rev-vdW-DF2 gives Co(tmeda)Cl adsorbed on Co/Si-terminated CoSi(100) (tmeda: tetramethylethylenediamine) a cobalt–nitrogen bond length in the adsorbate of 2.13 angstrom and a cobalt–chlorine bond length in the adsorbate of 2.24 angstrom.